formula; space group; case; theory; result
cobalt monosilicide; Pnma; -; r2SCAN+rVV10; "average DOS within approximately ±0.4 eV of the Fermi level 0.292 states/eV per atom; spin polarization around the Fermi energy -6.24 %; largest local magnetic moment (spin contribution) 0.540 Bohr magnetons"
vanadium tantalum titanium carbide (V2TaTiC4); P2/c; +1.5% biaxial strain in the (100) plane; DFT (r2SCAN); "average DOS within approximately ±0.4 eV of the Fermi level 0.427 states/eV per atom; total energy per atom referenced to zero strain 8.627 meV per atom; mean in-plane normal stress in the tension-positive convention 9.242 GPa"
LaAl3C3; P63/mmc; -; DFT (PBE); average DOS within approximately ±0.4 eV of the Fermi level 0.168 states/eV per atom
Y-Al compound Y3Al2; P42/mnm; +2.4% uniaxial strain along [001]; DFT (PBEsol); average DOS within approximately ±0.4 eV of the Fermi level 1.193 states/eV per atom